Simulation summary

chlorine-covered α-cristobalite SiO$_2$(101) at 4.9 Cl atoms/nm², etch step (*O)SiCl3 + HCl(g) + H2O(g) → *OH + H2O(g) + SiCl4(g) (HCl breaking the last Si-O back bond, with H2O as the proton's relay; once the site has reacted with 2 HCl), 1.63 nm² cell by HSE06-D3(BJ)//r2SCAN+rVV10 (remark: r2SCAN+rVV10 missed its lab check on barriers) → activation barrier relative to the adsorbed reactants 1.64 eV, E(TS) − E(separated reactants) 1.01 eV, reverse barrier from the adsorbed products 1.72 eV, overall E$_a$ (max. rise from any state to a later one, incl. desorption) 1.64 eV